[r2SCAN] Sc5ZrAg4 in No. 123: volume = 20.7 Å³ per atom
[r2SCAN] Cs3PmNb2O8 in No. 164: volume = 21.2 Å³ per atom
[r²SCAN+rVV10] H6TeO6 in No. 14: volume = 9.2 Å³ per atom
[r²SCAN+rVV10] ordered Ba0.25Sr0.75S in No. 123: volume = 28.7 Å³ per atom
[r2SCAN] InThNS2 in No. 129: volume = 21.0 Å³ per atom
[r²SCAN+rVV10] Tl3MnNp2Te6 in No. 12: volume = 33.5 Å³ per atom
[r2SCAN] La8RhZn2 in No. 12: volume = 30.4 Å³ per atom
[r2SCAN] Sc2ZrFe in No. 63: volume = 20.5 Å³ per atom